Relaxed structures from a DFT study of these cases:
- a regular C-C bond with added N near the interface of SiO2 on the polar faces of 4H-SiC (model 4)
- a regular C-C bond near the interface of SiO2 on the polar faces of 4H-SiC (model 4)

They can include metastable forms and reference structures, such as a clean host or a free molecule. Learned potentials proposed many of the starting structures, and made any amorphous part.

A periodic cell (C92H8NO62Si118, net moment 1 μB), relaxed in r2SCAN:
281
Lattice="11.0972 0 0 -0.4268 11.089 0 -0.2095 -0.4619 25.8273" pbc="T T T"
C 10.201 9.206 0.546
C 8.875 4.111 0.639
C 1.635 0.384 0.699
C 9.725 1.114 0.709
C 6.703 1.909 0.681
C 0.752 3.322 0.697
C 7.166 9.953 0.687
C 4.17 10.658 0.732
C 3.758 2.567 0.817
C 5.911 4.708 0.8
C 2.934 5.527 0.767
C -0.057 6.272 0.751
C 8.033 7.025 0.783
C 5.06 7.729 0.818
C 2.172 8.553 0.753
Si 6.304 0.144 1.25
Si 0.339 1.6 1.33
Si 8.44 2.364 1.291
Si 2.468 3.81 1.343
Si 10.583 4.562 1.331
Si 1.667 6.78 1.294
Si 9.756 7.513 1.3
Si 0.792 9.738 1.299
Si 8.909 10.451 1.253
Si 3.338 0.834 1.364
Si 7.616 5.297 1.363
Si 4.632 5.999 1.352
Si 6.758 8.23 1.381
Si 5.433 3.049 1.505
Si 3.83 8.963 1.505
C 6.335 0.123 3.189
C 0.348 1.593 3.22
C 8.456 2.345 3.203
C 2.475 3.808 3.243
C 10.587 4.554 3.223
C 1.647 6.785 3.209
C 9.749 7.518 3.209
C 0.78 9.717 3.202
C 8.898 10.456 3.176
C 3.34 0.84 3.254
C 5.462 3.055 3.339
C 7.61 5.29 3.253
C 4.641 6.012 3.255
C 6.761 8.25 3.263
C 3.795 8.98 3.338
Si 9.735 1.1 3.83
Si -0.069 6.286 3.838
Si 10.168 9.233 3.84
Si 7.187 9.981 3.841
Si 1.626 0.354 3.85
Si 6.765 1.829 3.875
Si 3.744 2.568 3.897
Si 0.765 3.321 3.854
Si 8.888 4.058 3.863
Si 5.91 4.794 3.9
Si 2.916 5.537 3.853
Si 8.047 7.019 3.867
Si 5.07 7.737 3.908
Si 2.06 8.492 3.873
Si 4.214 10.72 3.885
C 1.623 0.356 5.736
C 9.73 1.101 5.729
C 0.761 3.321 5.736
C 2.911 5.541 5.74
C -0.077 6.281 5.733
C 10.163 9.237 5.734
C 7.181 9.982 5.741
C 6.761 1.835 5.763
C 3.753 2.573 5.77
C 8.885 4.056 5.751
C 5.907 4.797 5.774
C 8.037 7.016 5.757
C 5.056 7.75 5.78
C 2.053 8.498 5.756
C 4.205 10.719 5.766
Si 8.034 0.607 6.396
Si 5.052 1.347 6.399
Si 2.034 2.088 6.364
Si 10.157 2.822 6.383
Si 7.185 3.562 6.4
Si 4.19 4.307 6.376
Si 1.201 5.045 6.365
Si 9.315 5.781 6.38
Si 6.329 6.521 6.403
Si 3.339 7.263 6.386
Si 0.345 8.006 6.378
Si 8.456 8.747 6.378
Si 5.481 9.483 6.401
Si 2.489 10.225 6.381
Si 10.583 10.963 6.368
C 2.021 2.094 8.235
C 11.004 -0.119 8.26
C 8.026 0.611 8.296
C 5.049 1.347 8.291
C 10.149 2.822 8.286
C 7.184 3.566 8.298
C 4.191 4.3 8.255
C 1.202 5.044 8.254
C 9.309 5.782 8.276
C 6.316 6.522 8.289
C 3.338 7.263 8.274
C 0.343 8.009 8.273
C 8.447 8.75 8.275
C 5.477 9.483 8.305
C 2.489 10.229 8.274
Si 3.727 2.571 8.836
Si 1.619 0.375 8.868
Si 9.724 1.098 8.931
Si 6.755 1.847 8.935
Si 0.755 3.33 8.893
Si 8.889 4.062 8.932
Si 5.894 4.793 8.902
Si 2.916 5.527 8.878
Si -0.074 6.271 8.883
Si 8.021 7.018 8.893
Si 5.039 7.758 8.926
Si 2.062 8.5 8.889
Si 10.154 9.252 8.885
Si 7.181 9.983 8.941
Si 4.196 10.712 8.933
C 1.616 0.38 10.732
C 3.683 2.553 10.672
C 9.713 1.099 10.841
C 6.748 1.867 10.844
C 0.74 3.34 10.786
C 8.895 4.075 10.844
C 5.888 4.78 10.793
C 2.926 5.514 10.752
C -0.063 6.275 10.759
C 8.015 7.021 10.763
C 5.037 7.757 10.829
C 2.066 8.498 10.768
C 10.158 9.26 10.762
C 4.198 10.711 10.845
C 7.179 9.998 10.85
Si 5.344 3.043 11.32
Si 9.747 7.519 11.323
Si 0.783 9.75 11.346
Si 3.313 0.86 11.392
Si 0.339 1.604 11.398
Si 2.461 3.788 11.374
Si 7.592 5.296 11.43
Si 4.623 6.008 11.425
Si 1.661 6.752 11.36
Si 6.756 8.265 11.437
Si 6.332 0.159 11.508
Si 8.464 2.363 11.511
Si 10.6 4.591 11.488
Si 3.747 8.983 11.482
Si 8.892 10.453 11.514
C 4.876 2.893 13.08
C 9.783 7.533 13.139
C 1.733 6.698 13.207
C 0.833 9.785 13.188
C 3.309 0.97 13.306
C 0.364 1.601 13.256
C 2.513 3.67 13.272
C 7.648 5.357 13.312
C 4.66 5.976 13.318
C 6.779 8.273 13.332
C 6.362 0.214 13.428
C 8.582 2.383 13.439
C 10.653 4.636 13.507
C 3.746 8.996 13.451
C 8.922 10.424 13.543
C 3.563 2.518 13.683
Si 8.143 7.079 13.821
Si 1.637 0.384 13.86
Si 2.957 5.431 13.883
Si 0.028 6.494 13.937
Si 5.088 7.73 13.949
Si 1.914 8.436 13.929
Si 10.356 9.112 13.943
Si 9.833 1.102 14.004
N 5.892 3.172 13.999
Si 0.81 3.291 13.957
Si 4.187 10.793 13.986
Si 8.906 4.17 14.053
Si 6.007 4.896 14.072
Si 7.138 9.97 14.079
Si 6.984 1.863 14.199
H 3.682 2.57 14.77
C 0.395 8.028 15.157
O 8.447 7.069 15.439
O 1.521 0.442 15.515
O 2.888 5.406 15.517
O 10.097 1.174 15.638
O 0.876 3.022 15.6
O 5.316 7.658 15.588
O 4.249 10.682 15.633
O 8.589 4.448 15.677
O 5.796 5.139 15.661
O 6.78 9.887 15.709
O 7.314 1.758 15.789
Si 0.496 1.534 16.18
H 0.399 8.081 16.239
Si 8.464 5.861 16.526
Si 5.648 6.433 16.621
Si 5.453 10.206 16.628
Si 2.964 5.52 17.124
Si 6.848 1.784 17.324
O 9.816 5.815 17.401
O 7.104 6.27 17.396
O 5.669 2.87 17.523
O 1.491 6.085 17.528
O 4.302 6.386 17.528
O 6.225 0.341 17.62
O 0.582 1.48 17.77
O 4.922 9.169 17.789
O 3.333 4.128 17.865
Si 0.027 6.245 18.229
O 8.078 1.934 18.364
Si 4.601 3.428 18.602
O -0.262 7.808 18.566
Si 0.295 0.907 19.248
O -0.553 10.416 19.177
Si 4.621 9.64 19.329
O 3.947 -0.27 19.41
O 3.878 2.279 19.437
O 0.084 5.279 19.549
O 5.519 4.304 19.634
Si 0.028 8.981 19.641
O 1.624 9.051 19.819
O 10.208 1.808 19.899
Si 8.587 1.959 19.908
O 5.972 10.102 20.034
O 1.663 0.995 20.1
Si 3.277 0.989 20.152
O 2.293 6.504 20.241
O 4.079 8.403 20.239
O 8.008 3.379 20.48
Si 2.574 8.05 20.662
Si 1.124 5.484 20.754
O 8.069 0.752 20.868
Si 6.501 3.886 20.867
O 8.233 9.224 20.927
O -0.513 8.489 21.089
Si 7.098 10.344 21.125
O 1.849 4.175 21.385
O 5.84 2.598 21.58
O 3.703 1.077 21.724
O 8.598 6.722 21.732
Si 9.162 8.238 21.792
O 6.546 5.14 21.883
O 0.428 6.19 22.034
O 2.18 8.216 22.242
Si 4.604 2.161 22.503
O 6.569 10.058 22.629
Si 7.501 6.098 22.755
O 3.81 3.505 22.935
Si 2.467 4.368 22.892
Si 1.413 7.024 23.051
O 2.632 5.943 23.319
O 6.642 7.365 23.378
O 9.187 8.553 23.398
Si 6.249 8.928 23.744
O 5.216 1.532 23.873
O 8.241 5.169 23.898
O 4.641 9.021 23.95
O 7.656 2.542 24.045
O 2.968 -0.348 24.133
O 0.983 1.42 24.097
O 10.122 3.255 24.083
O 1.484 3.906 24.062
O -0.018 10.046 24.064
O 0.33 7.456 24.179
Si 10.371 8.67 24.509
Si 8.654 3.723 24.577
Si 1.468 -0.004 24.67
Si 0.473 2.839 24.677
Si 6.273 2.269 24.856
Si 3.463 9.62 24.866
O 7.041 9.443 25.063
O 5.736 3.829 25.209
O 2.448 8.322 25.191
H 9.518 0.661 25.436
H 2.761 5.077 25.504
H -0.272 5.794 25.483
H 7.78 6.568 25.52
H 3.615 2.117 25.55
H 4.794 7.274 25.553

A periodic cell (C92H8NO62Si118, charge -1), relaxed in r2SCAN:
281
Lattice="11.0972 0 0 -0.4268 11.089 0 -0.2095 -0.4619 25.8273" pbc="T T T"
C 10.215 9.213 0.545
C 8.887 4.119 0.638
C 1.649 0.391 0.701
C 9.739 1.121 0.71
C 6.713 1.915 0.676
C 0.764 3.328 0.702
C 7.179 9.96 0.682
C 4.183 10.664 0.733
C 3.77 2.573 0.82
C 5.922 4.714 0.802
C 2.948 5.532 0.77
C -0.042 6.278 0.752
C 8.046 7.031 0.782
C 5.073 7.734 0.819
C 2.185 8.559 0.756
Si 6.317 0.15 1.251
Si 0.353 1.606 1.338
Si 8.452 2.37 1.292
Si 10.596 4.568 1.336
Si 1.681 6.786 1.299
Si 9.77 7.519 1.303
Si 0.806 9.746 1.304
Si 8.922 10.457 1.254
Si 3.351 0.84 1.37
Si 2.481 3.816 1.35
Si 7.629 5.303 1.366
Si 4.646 6.005 1.358
Si 6.772 8.236 1.381
Si 5.447 3.055 1.509
Si 3.844 8.97 1.509
C 6.351 0.128 3.188
C 0.365 1.598 3.225
C 8.471 2.348 3.203
C 2.491 3.812 3.247
C 10.603 4.557 3.227
C 1.663 6.79 3.211
C 9.765 7.524 3.209
C 0.796 9.725 3.206
C 8.914 10.461 3.175
C 3.356 0.846 3.257
C 5.478 3.059 3.341
C 7.625 5.294 3.254
C 4.657 6.017 3.256
C 6.777 8.255 3.26
C 3.811 8.986 3.34
Si 9.751 1.103 3.836
Si -0.053 6.291 3.843
Si 10.185 9.239 3.846
Si 7.204 9.985 3.844
Si 1.643 0.363 3.862
Si 6.78 1.832 3.883
Si 3.76 2.573 3.907
Si 0.784 3.324 3.865
Si 8.903 4.062 3.868
Si 5.925 4.798 3.908
Si 2.932 5.542 3.861
Si 8.062 7.024 3.87
Si 5.087 7.742 3.912
Si 2.076 8.499 3.878
Si 4.23 10.726 3.892
C 1.645 0.367 5.746
C 9.751 1.102 5.732
C 0.784 3.321 5.745
C 2.929 5.544 5.743
C -0.06 6.285 5.731
C 10.183 9.244 5.735
C 7.201 9.985 5.74
C 6.779 1.837 5.768
C 3.774 2.578 5.776
C 8.902 4.057 5.751
C 5.924 4.798 5.777
C 8.054 7.02 5.754
C 5.075 7.753 5.779
C 2.07 8.504 5.754
C 4.224 10.725 5.769
Si 8.055 0.609 6.402
Si 5.068 1.354 6.416
Si 2.065 2.096 6.395
Si 10.177 2.824 6.39
Si 7.202 3.563 6.409
Si 4.207 4.307 6.393
Si 1.217 5.049 6.372
Si 9.332 5.783 6.383
Si 6.346 6.521 6.409
Si 3.356 7.269 6.388
Si 0.362 8.009 6.382
Si 8.477 8.749 6.382
Si 5.5 9.487 6.404
Si 2.507 10.231 6.389
Si 10.607 10.968 6.381
C 1.215 5.049 8.249
C -0.058 -0.113 8.273
C 8.052 0.609 8.296
C 5.067 1.352 8.306
C 2.068 2.108 8.275
C 10.172 2.823 8.283
C 7.2 3.562 8.301
C 4.208 4.304 8.267
C 9.324 5.781 8.269
C 6.333 6.518 8.29
C 3.354 7.271 8.265
C 0.36 8.011 8.27
C 8.473 8.747 8.273
C 5.499 9.486 8.298
C 2.509 10.236 8.275
Si 1.658 0.388 8.9
Si 9.752 1.099 8.938
Si 6.775 1.84 8.946
Si 3.776 2.589 8.92
Si 0.778 3.336 8.911
Si 8.909 4.061 8.934
Si 5.906 4.786 8.92
Si 2.926 5.537 8.881
Si -0.062 6.272 8.887
Si 8.038 7.013 8.895
Si 5.056 7.759 8.919
Si 2.077 8.507 8.891
Si 10.18 9.255 8.896
Si 7.207 9.977 8.936
Si 4.215 10.712 8.939
C 2.926 5.534 10.726
C 1.669 0.405 10.769
C 9.748 1.094 10.839
C 6.777 1.837 10.837
C 3.769 2.595 10.792
C 0.762 3.344 10.779
C 8.906 4.069 10.831
C 5.895 4.773 10.802
C -0.062 6.276 10.754
C 8.029 7.01 10.759
C 5.054 7.757 10.806
C 2.074 8.511 10.758
C 10.187 9.263 10.771
C 7.211 9.975 10.834
C 4.218 10.703 10.838
Si 9.754 7.519 11.331
Si 3.384 0.89 11.445
Si 0.37 1.627 11.411
Si 7.593 5.282 11.424
Si 4.604 6.015 11.399
Si 1.656 6.766 11.354
Si 6.769 8.248 11.431
Si 0.813 9.773 11.369
Si 6.359 0.111 11.485
Si 8.486 2.349 11.486
Si 5.455 3.04 11.464
Si 2.464 3.832 11.459
Si 10.612 4.589 11.503
Si 3.756 8.967 11.47
Si 8.915 10.45 11.513
C 9.729 7.539 13.145
C 2.346 3.928 13.229
C 1.657 6.8 13.185
C 0.846 9.857 13.213
C 0.368 1.647 13.265
C 7.523 5.272 13.302
C 4.572 6.004 13.264
C 6.771 8.238 13.323
C 6.374 0.096 13.392
C 3.486 0.936 13.365
C 8.505 2.359 13.403
C 5.405 2.934 13.386
C 3.741 8.928 13.424
C 10.557 4.651 13.5
C 8.926 10.425 13.537
Si 2.85 5.506 13.845
Si 8.085 7.009 13.817
Si 1.696 0.474 13.873
Si 0.81 3.376 13.937
Si 5.77 4.742 13.918
Si -0.019 6.51 13.926
Si 5.078 7.674 13.919
Si 1.883 8.47 13.932
Si 10.347 9.132 13.937
Si 9.811 1.117 13.988
Si 6.821 1.828 14.024
Si 8.829 4.135 14.024
Si 4.225 10.65 13.961
C 4.199 2.168 14.054
Si 7.157 9.924 14.07
C 0.362 8.049 15.16
N 4.103 2.335 15.316
O 8.422 6.981 15.431
O 1.532 0.537 15.526
O 5.66 4.922 15.542
O 2.792 5.539 15.493
O 5.356 7.519 15.545
O 10.062 1.194 15.627
O 7.049 1.894 15.649
O 0.801 3.097 15.6
O 4.237 10.503 15.601
H 3.407 1.712 15.719
O 8.574 4.353 15.661
O 6.801 9.868 15.712
Si 0.454 1.606 16.159
H 0.342 8.105 16.242
Si 8.435 5.753 16.494
Si 5.598 6.227 16.512
Si 5.458 10.175 16.612
Si 2.9 5.504 17.089
Si 6.762 1.833 17.23
O 7.033 6.055 17.312
O 9.766 5.756 17.409
O 6.138 0.386 17.535
O 4.296 6.286 17.484
O 1.444 6.088 17.556
O 5.715 2.965 17.677
O 0.554 1.508 17.753
O 4.937 9.159 17.792
O 3.23 4.108 17.857
O 8.077 1.876 18.208
Si -0.029 6.216 18.227
Si 4.513 3.463 18.621
O -0.349 7.777 18.575
O 10.522 10.408 19.134
Si 0.255 0.907 19.213
Si 4.598 9.62 19.318
O 3.924 -0.289 19.434
O 3.818 2.261 19.409
O 0.036 5.26 19.559
Si -0.006 8.97 19.608
O 5.33 4.367 19.725
O 10.143 1.797 19.843
Si 8.518 1.951 19.772
O 1.596 9.01 19.755
O 5.95 10.064 20.032
O 1.616 0.973 20.091
Si 3.235 0.98 20.146
O 2.265 6.475 20.24
O 4.05 8.375 20.213
O 7.896 3.373 20.308
Si 2.543 8.029 20.624
Si 1.088 5.468 20.75
O 8 0.772 20.781
Si 6.434 3.899 20.827
O 8.239 9.261 20.928
O -0.513 8.52 21.085
Si 7.078 10.361 21.102
O 1.808 4.162 21.395
O 5.828 2.602 21.58
O 3.668 1.097 21.72
O 8.603 6.75 21.724
Si 9.164 8.267 21.789
O 6.579 5.131 21.866
O 0.4 6.19 22.03
O 2.153 8.222 22.205
Si 4.587 2.17 22.494
O 6.57 10.078 22.619
Si 7.511 6.104 22.74
O 3.798 3.519 22.93
Si 2.452 4.376 22.887
Si 1.396 7.032 23.025
O 2.618 5.955 23.297
O 6.648 7.374 23.363
O 9.192 8.574 23.396
Si 6.258 8.94 23.733
O 5.208 1.548 23.868
O 8.255 5.179 23.889
O 4.649 9.028 23.946
O 7.659 2.553 24.042
O 2.978 -0.344 24.133
O 1.003 1.433 24.102
O 10.128 3.253 24.086
O 1.484 3.925 24.076
O -0.012 10.063 24.067
O 0.335 7.472 24.17
Si 10.378 8.685 24.508
Si 8.66 3.731 24.575
Si 1.481 0.006 24.674
Si 0.481 2.847 24.685
Si 6.273 2.278 24.85
Si 3.473 9.625 24.869
O 7.049 9.45 25.055
O 5.743 3.838 25.209
O 2.458 8.33 25.193
H 9.536 0.668 25.437
H 2.775 5.08 25.507
H -0.256 5.799 25.485
H 7.795 6.571 25.519
H 3.626 2.123 25.554
H 4.806 7.278 25.554

A periodic cell (C92H8NO62Si118, charge -1), relaxed in r2SCAN:
281
Lattice="11.0972 0 0 -0.4268 11.089 0 -0.2095 -0.4619 25.8273" pbc="T T T"
C 10.218 9.214 0.546
C 8.888 4.12 0.638
C 1.649 0.393 0.702
C 9.741 1.122 0.71
C 6.716 1.917 0.68
C 0.766 3.329 0.703
C 7.179 9.964 0.676
C 4.184 10.665 0.733
C 3.772 2.575 0.82
C 5.924 4.716 0.803
C 2.95 5.533 0.77
C -0.04 6.278 0.752
C 8.049 7.032 0.781
C 5.074 7.736 0.816
C 2.186 8.56 0.757
Si 6.319 0.152 1.252
Si 0.355 1.607 1.339
Si 8.454 2.371 1.293
Si 10.598 4.569 1.336
Si 1.683 6.787 1.3
Si 9.773 7.519 1.302
Si 0.809 9.747 1.305
Si 8.923 10.458 1.252
Si 3.353 0.842 1.37
Si 2.483 3.817 1.351
Si 7.631 5.304 1.367
Si 4.648 6.006 1.357
Si 6.774 8.238 1.375
Si 5.448 3.057 1.51
Si 3.845 8.971 1.508
C 6.352 0.129 3.187
C 0.368 1.599 3.225
C 8.474 2.35 3.203
C 2.494 3.813 3.247
C 10.607 4.558 3.227
C 1.666 6.791 3.212
C 9.769 7.524 3.208
C 0.8 9.726 3.207
C 8.916 10.461 3.173
C 3.359 0.847 3.257
C 5.48 3.061 3.341
C 7.628 5.295 3.253
C 4.659 6.018 3.256
C 6.779 8.257 3.256
C 3.813 8.987 3.339
Si 9.754 1.105 3.835
Si -0.049 6.291 3.844
Si 10.188 9.239 3.844
Si 7.205 9.986 3.842
Si 1.647 0.363 3.863
Si 6.783 1.834 3.882
Si 3.763 2.574 3.908
Si 0.787 3.325 3.866
Si 8.907 4.062 3.868
Si 5.928 4.799 3.907
Si 2.936 5.543 3.862
Si 8.066 7.025 3.867
Si 5.088 7.744 3.911
Si 2.08 8.499 3.88
Si 4.232 10.728 3.892
C 1.649 0.366 5.747
C 9.755 1.104 5.729
C 0.789 3.321 5.747
C 2.933 5.543 5.745
C -0.054 6.284 5.733
C 8.059 7.021 5.749
C 10.186 9.244 5.732
C 7.201 9.985 5.736
C 6.782 1.838 5.765
C 3.778 2.579 5.776
C 8.908 4.057 5.751
C 5.928 4.801 5.776
C 5.075 7.756 5.779
C 2.075 8.502 5.758
C 4.225 10.726 5.769
Si 8.059 0.609 6.396
Si 5.072 1.353 6.415
Si 2.07 2.096 6.397
Si 10.183 2.825 6.393
Si 7.208 3.565 6.406
Si 4.213 4.307 6.393
Si 1.223 5.047 6.375
Si 9.336 5.784 6.381
Si 6.351 6.527 6.404
Si 3.36 7.264 6.394
Si 0.366 8.009 6.381
Si 8.478 8.752 6.377
Si 5.5 9.49 6.405
Si 2.51 10.229 6.392
Si 10.61 10.969 6.377
C -0.058 -0.114 8.264
C 8.056 0.609 8.283
C 5.072 1.35 8.303
C 2.076 2.105 8.279
C 10.183 2.823 8.291
C 7.207 3.565 8.294
C 4.217 4.303 8.267
C 1.222 5.044 8.257
C 9.33 5.783 8.268
C 6.339 6.531 8.278
C 3.358 7.26 8.279
C 0.364 8.01 8.27
C 8.474 8.752 8.264
C 5.495 9.491 8.303
C 2.51 10.23 8.279
Si 1.654 0.383 8.895
Si 9.751 1.096 8.933
Si 6.783 1.84 8.938
Si 3.792 2.586 8.921
Si 0.79 3.332 8.919
Si 8.912 4.06 8.933
Si 5.919 4.801 8.91
Si 2.934 5.521 8.893
Si -0.057 6.271 8.884
Si 8.043 7.021 8.887
Si 5.061 7.763 8.924
Si 2.082 8.499 8.896
Si 10.179 9.255 8.887
Si 7.206 9.983 8.934
Si 4.211 10.718 8.948
C 8.039 7.025 10.747
C 1.658 0.394 10.758
C 9.744 1.091 10.831
C 6.79 1.834 10.807
C 3.81 2.586 10.791
C 0.785 3.336 10.81
C 8.915 4.067 10.829
C 5.915 4.807 10.768
C 2.933 5.501 10.761
C -0.052 6.272 10.751
C 5.052 7.766 10.813
C 2.08 8.493 10.77
C 10.183 9.261 10.757
C 7.203 9.983 10.83
C 4.202 10.714 10.855
Si 9.761 7.519 11.32
Si 3.356 0.9 11.45
Si 0.356 1.601 11.412
Si 2.518 3.765 11.439
Si 7.611 5.301 11.419
Si 4.628 6.018 11.402
Si 1.668 6.743 11.361
Si 6.773 8.257 11.429
Si 0.806 9.754 11.352
Si 6.35 0.136 11.48
Si 8.481 2.345 11.496
Si 5.532 3.082 11.489
Si 10.617 4.585 11.486
Si 3.759 8.981 11.486
Si 8.908 10.447 11.507
C 9.77 7.526 13.132
C 1.711 6.681 13.2
C 0.827 9.771 13.191
C 0.338 1.591 13.269
C 5.694 3.127 13.261
C 7.624 5.353 13.29
C 4.609 6.015 13.27
C 6.779 8.255 13.32
C 6.347 0.15 13.377
C 3.307 0.992 13.37
C 8.54 2.349 13.414
C 2.519 3.64 13.352
C 10.621 4.629 13.476
C 3.737 8.986 13.457
C 8.911 10.406 13.525
Si 8.128 7.049 13.817
Si 1.606 0.367 13.871
Si 5.894 4.781 13.868
Si 2.945 5.426 13.897
Si 0.007 6.481 13.924
Si 5.087 7.702 13.929
Si 1.905 8.414 13.928
Si 10.342 9.099 13.936
Si 9.778 1.088 13.997
Si 6.791 1.92 13.977
C 3.266 2.427 14.038
Si 0.756 3.293 13.971
Si 8.859 4.135 14.003
Si 4.183 10.78 13.969
Si 7.122 9.955 14.051
C 0.378 8.012 15.152
N 3.483 2.573 15.286
O 8.456 7.02 15.436
O 1.431 0.421 15.52
O 5.728 4.936 15.505
O 2.809 5.5 15.521
O 10.004 1.125 15.644
O 6.964 1.931 15.63
O 0.683 3.037 15.611
O 8.619 4.377 15.636
O 5.359 7.526 15.551
O 4.233 10.682 15.618
H 3.832 1.717 15.71
O 6.758 9.883 15.688
Si 0.402 1.525 16.169
H 0.385 8.059 16.234
Si 8.467 5.772 16.477
Si 5.633 6.218 16.492
Si 5.446 10.233 16.607
Si 2.914 5.504 17.123
Si 6.737 1.873 17.215
O 7.067 6.06 17.302
O 9.796 5.757 17.395
O 4.337 6.253 17.476
O 6.218 0.391 17.57
O 5.567 2.917 17.596
O 1.464 6.132 17.552
O 0.541 1.459 17.76
O 4.87 9.206 17.752
O 3.175 4.145 17.968
O 8.031 2.016 18.209
Si -0.012 6.221 18.227
Si 4.479 3.459 18.649
O -0.356 7.772 18.591
Si 0.239 0.889 19.229
O 10.499 10.394 19.163
Si 4.585 9.621 19.301
O 3.933 -0.272 19.465
O 3.796 2.276 19.474
O 0.057 5.249 19.547
Si -0.013 8.961 19.626
O 5.382 4.337 19.701
O 10.121 1.789 19.833
Si 8.501 1.976 19.77
O 1.59 9.012 19.758
O 5.966 9.996 19.998
O 1.598 0.961 20.111
Si 3.217 0.979 20.182
O 2.27 6.472 20.239
O 4.039 8.368 20.184
O 7.919 3.382 20.382
Si 2.54 8.027 20.618
O 7.955 0.767 20.727
Si 1.099 5.458 20.747
Si 6.44 3.895 20.853
O 8.262 9.28 20.935
O -0.506 8.503 21.105
Si 7.071 10.35 21.076
O 1.822 4.157 21.398
O 5.812 2.603 21.596
O 8.587 6.755 21.726
O 3.648 1.09 21.756
Si 9.163 8.267 21.798
O 6.554 5.14 21.881
O 0.407 6.178 22.026
O 2.156 8.219 22.201
Si 4.577 2.165 22.515
O 6.556 10.075 22.595
Si 7.5 6.109 22.747
Si 2.451 4.377 22.895
O 3.792 3.514 22.959
Si 1.397 7.029 23.02
O 2.622 5.957 23.299
O 6.643 7.38 23.373
O 9.187 8.571 23.406
Si 6.253 8.95 23.727
O 5.208 1.541 23.882
O 8.251 5.179 23.888
O 4.645 9.033 23.942
O 7.657 2.552 24.041
O 2.975 -0.344 24.135
O 1.008 1.438 24.102
O 10.124 3.247 24.086
O 1.47 3.937 24.077
O -0.016 10.067 24.068
O 0.335 7.474 24.163
Si 10.38 8.685 24.51
Si 8.658 3.731 24.574
Si 1.479 0.008 24.675
Si 0.478 2.849 24.686
Si 6.275 2.277 24.855
Si 3.472 9.627 24.87
O 7.042 9.472 25.046
O 5.747 3.839 25.21
O 2.457 8.331 25.193
H 9.538 0.671 25.437
H 2.777 5.081 25.507
H -0.252 5.799 25.484
H 7.801 6.57 25.518
H 3.627 2.125 25.554
H 4.804 7.279 25.551
